Computed values

According to r2SCAN+rVV10, Ir(111) + 5.2 O/nm² (adsorbed on the bare surface) (0.76 nm² cell) (remark: from a provisional projection) has a mean O-Ir ICOHP (added O bonded to 3 Ir, in an fcc hollow) of -3.29 eV and a mean O-Ir bond order ICOBI (added O bonded to 3 Ir, in an fcc hollow) of 0.44.